First-principles data

* interface of ZnSe with AlAsP (50% P) grown on GaAs0.6P0.4(110): HSE06 + SOC valence band offset of ZnSe with respect to AlAs0.5P0.5 -0.198 eV, calculated band gap of ZnSe 2.33 eV, calculated band gap of AlAs0.5P0.5 2.06 eV